Simulation summary

Cu interstitial at the (10-11) twin boundary in WC-type TaN, one solute atom per 0.90 nm² | r2SCAN (remark: not checked against measurements) | segregation energy from an interstitial site in bulk TaN (negative if bound) (most stable site) -2.90 eV